DFT results

AcHO2 (space group P2_1/m, No. 11), (100) slab, 4.3 Å thin film by GGA-PBEsol => valence band maximum below the vacuum level 4.58 eV